GGA-PBEsol predicts that tetragonal CsFe2As2 (I4/mmm) has a formation energy from the elements of -0.3 eV/atom.
r2SCAN+rVV10 predicts that tetragonal CoCu2Be2 (I4/mmm) has a formation energy from the elements of -0.2 eV/atom.
r²SCAN predicts that Cs2HgCl4 (P21/c) has a formation energy from the elements of -1.7 eV/atom.
r²SCAN gives rhombohedral Cs2Cd6As5 (R3m) a formation energy from the elements of -0.3 eV/atom.
r²SCAN gives antiperovskite Sr3SnO a formation energy from the elements of -1.7 eV/atom.
r2SCAN+rVV10 predicts that KAg (Fm-3m) has a formation energy from the elements of 0.3 eV/atom.
r²SCAN gives rhombohedral Cd2BiI (R-3m) a formation energy from the elements of -0.1 eV/atom.
r²SCAN predicts that tetragonal Cs2Cd2SnSb (P4mm) has a formation energy from the elements of -0.3 eV/atom.
r2SCAN+rVV10 predicts that Sr3Tl2Ge (Cmcm) has a formation energy from the elements of -0.6 eV/atom.
r²SCAN predicts that orthorhombic MoPt2 (Immm) has a formation energy from the elements of -0.4 eV/atom.
r²SCAN gives rhombohedral Na2LiScH6 (R3) a formation energy from the elements of -0.3 eV/atom.
r2SCANh gives monoclinic RuP8 (C2/m) a formation energy from the elements of -0.2 eV/atom.
r2SCAN+rVV10 predicts that orthorhombic BaNiS2 (Cmcm) has a formation energy from the elements of -1.4 eV/atom.
r²SCAN predicts that rhombohedral Zr14OsSb (R-3m) has a formation energy from the elements of -0.1 eV/atom.
r2SCAN+rVV10 predicts that trigonal Rb2PtZn (P-3m1) has a formation energy from the elements of -0.1 eV/atom.
r2SCAN+rVV10 gives orthorhombic KNa2Bi (Pnma) a formation energy from the elements of -0.5 eV/atom.